First-principles data

formula, symmetry, case, functional, remark, energy of formation [eV]
ordered RuCl2.5I0.5, Amm2, "neutral Cl vacancy (site 2 of 3), vs. pure elements, 32 atoms/cell", BEEF-vdW, doubtful: it includes the strain energy of another functional's geometry, 2.31
AlGa2P3, Cm, "neutral P vacancy (site 4 of 6), vs. pure elements, 36 atoms/cell", r²SCAN, -, 4.28
Hf6O, P-31m, "neutral N interstitial, 28-atom simulation cell, Hf-rich chemical potentials", GGA-PBEsol, -, -3.76
Zr2NbPd, P4/mmm, "neutral Nb-on-Pd antisite, 32-atom cell, from the pure elements", r²SCAN, -, 2.06
Pt2La3Si4, C2/m, "neutral antisite La on the Pt sublattice, vs. pure elements, 27 atoms/cell", GGA-PBEsol, -, 3.48
Ti8C4N3O, R-3m, "neutral Ti vacancy (next to 3 C, 2 N and 1 O), vs. pure elements, 32 atoms/cell", r²SCAN, -, 5.09
Ga9NAs8, P31m, "neutral Ga vacancy (site 1 of 4), vs. pure elements, 36 atoms/cell", LDA, doubtful: it includes the strain energy of another functional's geometry, 2.98
ordered ScSe0.25S0.75, P63/mmc, "neutral S vacancy (site 2 of 2), vs. pure elements, 48 atoms/cell", HSE, doubtful: it includes the strain energy of another functional's geometry, 4.41
ordered PdTe1.25S0.75, P3m1, "neutral Te vacancy (site 2 of 5), vs. pure elements, 36 atoms/cell", LDA, doubtful: it includes the strain energy of another functional's geometry, 1.35
GaPd4La2As3, P-4m2, "neutral B interstitial, vs. pure elements, 30 atoms/cell", r2SCAN+SOC, doubtful: it includes the strain energy of another functional's geometry, 2.28
Zn3La2Ca, P4/mmm, "neutral antisite Zn on the La sublattice, vs. pure elements, 24 atoms/cell", TM, doubtful: it includes the strain energy of another functional's geometry, 1.01
Ga2Co4MnV, R-3m, "neutral antisite Co on the vanadium sublattice, vs. pure elements, 32 atoms/cell", GGA-PBEsol, -, 1.12
Au2Y2Si3, P21/m, "neutral Si vacancy (3-fold site), vs. pure elements, 28 atoms/cell", r2SCAN+SOC, doubtful: it includes the strain energy of another functional's geometry, 1.18
Cd3Mg3S2Se4, Cm, "neutral Se vacancy (site 4 of 4), vs. pure elements, 36 atoms/cell", r2SCAN+rVV10, -, 3.85
PtCo6Ir, P-6m2, "neutral N interstitial, vs. pure elements, 24 atoms/cell", SevenNet-l3i5 (machine-learned potential), -, 0.66
Hf3Se4Te2, C2/m, "neutral Hf vacancy (next to 6 Se), vs. pure elements, 27 atoms/cell", HSE06+D3(BJ), doubtful: it includes the strain energy of another functional's geometry, 7.87